Simulation summary

formula; method; d_max(C-C) within the adsorbate [Å]
Hf(CH2)(CH3)Cp2 adsorbed on Si-terminated HfSi(210) (axes b < c < a); rev-vdW-DF2; 1.43